{"formula": "4H-SiC", "sg": "P63mc", "case": "Cu on Si's site, 4H polytype, charge 0, spin 3/2, on the hexagonal site of Si, about C3v symmetry, nucleus: C with 4 Si at 1.88 to 1.89 Å, 4.76 Å from the atom with the most spin, mean of 6 alike", "xc": "DD-PBE0 on HSE06 geometries", "isotropic ¹³C hyperfine coupling constant [MHz]": 3.26, "axial component b of the carbon-13 hyperfine tensor (A∥ = a + 2b) [MHz]": 1.59, "site spin magnetisation (Voronoi-cell integration) [electrons]": 0.041}